Calculated properties

trigonal CsK₃Zn₂H₈ (#164) was studied in r2SCAN, where its conduction-band effective mass parallel to the ab plane equals 0.80 m₀ and its me* along c equals 1.1 m₀.
Within r2SCAN+U, hexagonal TmFeO₃ (#185) is found to have a conduction-band effective mass parallel to the ab plane of 4.4 m₀.
monoclinic K₃Nd₂SbTe₆ (#12) was studied in r2SCAN+rVV10, where its electron mass 5° off the ab-plane normal equals 0.90 m₀, its me* (5° from [100]) equals 1.4 m₀ and its electron mass parallel to the b-axis equals 2.4 m₀.
Within r2SCAN+U, trigonal MgMnTeO₆ (#163) is found to have a conduction-band effective mass parallel to the ab plane of 3.5 m₀ and a me* along c of 6.6 m₀.
Within r2SCAN, monoclinic BaPdO₃ (#12) is found to have an electron mass parallel to the b-axis of 2.2 m₀, an effective electron mass at 16° to the [101̄] direction of 3.3 m₀ and an effective electron mass at 8° to the [101] direction of 6.0 m₀.
Within r2SCAN+U, CsFeF3 (C2/c) is found to have a me* along c of 20 m₀ and an effective electron mass in the a direction of 37 m₀.
Within r2SCAN, monoclinic LiTlCaO₃ (#11) is found to have an electron mass 19° off the ab-plane normal of 0.32 m₀, an electron mass parallel to the b-axis of 0.39 m₀ and a me* (19° from [100]) of 0.42 m₀.
Within r2SCAN+rVV10, ZrSnO3 (R-3) is found to have a conduction-band effective mass parallel to the ab plane of 1.2 m₀ and a me* along c of 1.8 m₀.
triclinic C₁₀H₂₄CoN₂O₁₆S₂ (#2) was studied in r2SCAN+U+rVV10, where its me* (17° from [100]) equals 4.0 m₀, its electron mass 18° off the ab-plane normal equals 5.3 m₀ and its electron effective mass m* along a direction tilted 16° from the reciprocal axis b* equals 11 m₀.
Within r2SCAN, trigonal Sr₃Cu₂RhO₉ (#164) is found to have a conduction-band effective mass parallel to the ab plane of 0.31 m₀ and a me* along c of 1.8 m₀.
Within r2SCAN+rVV10, monoclinic HgIn₄Br₄ (#12) is found to have an electron mass parallel to the b-axis of 0.31 m₀, an electron mass 21° off the ab-plane normal of 0.32 m₀ and a conduction-band effective mass along the [101̄] axis of 0.65 m₀.
monoclinic Gd₃NbO₇ (#7) was studied in r2SCAN, where its electron effective mass in a direction tilted 2 degrees from the c axis equals 1.8 m₀, its electron eff. mass (2° off the (100) normal) equals 35 m₀ and its electron mass parallel to the b-axis equals 39 m₀.